Computed values

| formula | space group | system | theory | remark | result |
|---|---|---|---|---|---|
| CrN2 | P-6m2 | - | r2SCAN+rVV10 | doubtful: it includes the strain energy of another functional's geometry | formation energy per atom -0.41 eV/atom |
| Pd2OCl2 | I41/amd | neutral Pd vacancy, 30-atom cell | DFT-LDA | doubtful: the moment doesn't fit the electron count, so bands are partly filled on this k-mesh | M_tot per cell 1.653 Bohr magnetons; highest spin moment of any atom 0.304 Bohr magnetons |
| AgNiPt4 | P4/mmm | - | EAM (force field) | - | minimum optical phonon frequency ω_min at the Γ point (imaginary modes negative) 47.18 cm-1 |
| Si2TaV5 | P-4m2 | - | MS1 | - | formation energy per atom -0.36 eV/atom |